At the r2SCAN level, KLaPt2O6 (Pmn21) shows a density of 8.70 g/cm³ and an energy above competing phases of 126 meV/atom.
At the Meep, on r2SCAN+D4 with the gap of HSE06 level, ZrMgTe2I2 (P-3m1) (gap: HSE06, wavelength: 193, period: 100, width: 30, height: 150) shows a wire-grid extinction ratio at 193 nm of 37.0 dB and a wire-grid transmittance at 193 nm of 25 %.
At the r2SCAN+rVV10 level, a HgGeSe3(210) slab (P2221) (remark: perhaps lowered by a distortion) shows a surface energy of 0.44 J/m2.
At the PBEsol level, GaCoRe2Ge4 (Pnn2) shows a bulk modulus of 186 GPa.
According to PBEsol, Mg6B2N (P-6m2) has a shear modulus of 41 GPa and a Young's modulus of 100 GPa.
According to the Boltzmann equation for a metal (on r2SCAN's electron-phonon coupling, with PBEsol's spin-orbit correction), Mg2HfZr2 (I4/mmm) has a mean free path of electrons at 300 K in r2SCAN, with any correction for spin-orbit coupling of 6.9 nm, a phonon-limited resistivity at 300 K in r2SCAN, with any correction for spin-orbit coupling of 29.61 μΩ cm, a resistivity at 300 K of a square wire 8 nm wide in r2SCAN, with any correction for spin-orbit coupling of 36.1 μΩ cm, a Drude lifetime of the electrons at 300 K in r2SCAN, with any correction for spin-orbit coupling of 11.8 fs, a ratio of the highest to the lowest resistivity by direction of 2.14 and a phonon-limited resistivity at 300 K along the best direction of 24.35 μΩ cm.
According to r2SCAN, AuCu3-type YSn3 (Pm-3m) has a shear modulus of 14 GPa and a Young's modulus of 40 GPa.
At the r2SCAN+rVV10 level, the (110) surface of Si(SeO3)2 (P42/m) (remark: perhaps lowered by a distortion) shows a surface energy of 0.10 J/m2.
According to r2SCAN+rVV10, BiHg4Sr4K8Sb3As4 (Pm) has a volume of 30.8 Å³/atom.
At the DD-r2SCANH with spin-orbit coupling level, W2Na2O7 (Ima2) shows an excess of the least direct gap over the band gap by DD-r2SCANH of 0.00 eV.
According to r2SCAN, Ti7N6 (R-3) has a logarithmic mean energy of the phonons that couple in r2SCAN of 39.2 meV, a London penetration depth without defects in r2SCAN of 67 nm, a coherence length without defects in r2SCAN of 561 nm and a product of λ and the phonons' mean square energy in r2SCAN of 871 meV².
According to HSE06, Ti3Hf2GeO12 (P-1) (temperature: 300) has a lattice thermal conductivity in its best direction at 300 K by the Boltzmann equation in HSE06 of 3.61 W/(m K), a mean lattice thermal conductivity with one isotope of each element at 300 K by the Boltzmann equation in HSE06 of 2.79 W/(m K), a share of the heat-carrying phonons' scattering that is by four-phonon collisions at 300 K by the Boltzmann equation in HSE06 of 7.0 %, a free path beyond which half of the heat is carried at 300 K by the Boltzmann equation in HSE06 of 9.6 nm, a lattice thermal conductivity along a at 300 K by the Boltzmann equation in HSE06 of 2.31 W/(m K) and a lattice thermal conductivity along b at 300 K by the Boltzmann equation in HSE06 of 3.61 W/(m K).
At the r2SCAN level, Ti4GeB4N (R3m) shows a shear modulus of 172 GPa and a Young's modulus of 410 GPa.
At the HSE06 with spin-orbit coupling where it matters, over all directions level, LuCuZn2Te3Se (R3m) (carriers: electrons) shows a mean electron mass of 0.52 m_e.
At the DD-r2SCANH with spin-orbit coupling level, BeCdTe2 (P-4m2) shows a theoretical band gap of 2.38 eV.
According to r2SCAN+rVV10, KIn2Sb2 (R-3m) has a net moment of 0.00 μB/atom.
At the r2SCAN level, Sn3Ca9O2 (P-3m1) shows a lattice thermal conductivity in its best direction at 300 K by the Boltzmann equation in r2SCAN of 4.35 W/(m K).
At the r2SCAN with the coupling to phonons level, NbTiC2 (P4/mmm) shows a Sommerfeld coefficient γ in r2SCAN of 4.44 mJ/(mol K²).
At the r2SCAN+rVV10 level, 2H-NbSe2 (remark: the magnetic order is undecided) shows a largest atomic moment of 0.52 μB, a magnetisation of 0.15 T, a size of the spin polarisation at Fermi level of 62 % and a lead of parallel spins over the best other order of 3.3 meV per magnetic atom.
According to r2SCAN, Ni3Si2 (P21/m) has a volume of 11.2 Å³/atom.
According to r2SCAN, PbSnO3 (P63mc) has a shear modulus of 24 GPa and a Young's modulus of 62 GPa.
At the AMSET without the carriers' screening of phonons (r2SCAN's bands fitted to HSE06's, with spin-orbit coupling) level, Ag2MgSiTe4 (I-4) (temperature: 900, bands: hse06, carriers: electrons, doping: 19) shows a share of polar phonons in the pure crystal's scattering of electrons at 900 K of 82 %, a rate at which polar phonons scatter electrons in the pure crystal at 900 K of 108.6 per ps and a Seebeck coefficient with 10¹⁹ electrons per cm³ at 900 K by AMSET of -381 μV/K.
According to PBE0, ordered Ba0.125Sr0.875AcGaTiO6 (F-43m) (no spin) has a theoretical band gap of 5.61 eV.
According to HSEsol, GaBO3 (P21) has a theoretical least direct gap of 6.28 eV, a density of 4.23 g/cm³ and an energy above competing phases of 66 meV/atom.
According to strained cells' stresses (r2SCAN+rVV10), Sb2Te3 (C2/m) has a longitudinal modulus, as AMSET was given it of 49 GPa.
According to r2SCAN, a Mn4ZnN5(100) slab (I4/m) has a work function of 4.02 eV.
At the r2SCAN level, a ScY3Si4O14(100) slab (P2) shows a surface energy of 1.80 J/m2.
At the r2SCAN level, Pt3Bi3O11 (Pn-3) shows a volume of 12.2 Å³/atom.
According to r2SCAN, AlTi3N4 (Pm-3m) has a density of 5.07 g/cm³, an energy above competing phases of 169 meV/atom, a cohesive energy of 6.30 eV/atom and a states at Fermi level of 0.37 per eV per atom.
At the r2SCAN+rVV10 with independent particles and HSE06's gap, at long wavelengths level, Zn4Sn2SeS3Cl8 (Pm) shows a long-wave birefringence by independent particles of 0.112 and a long-wave refractive index by independent particles of 2.11.
According to r2SCAN, a GaCsSb4(101) slab (Pnma) has a surface energy of 0.43 J/m2.
According to r2SCAN, MoTi2C3 (P63/mmc) has a net moment of 0.00 μB/atom.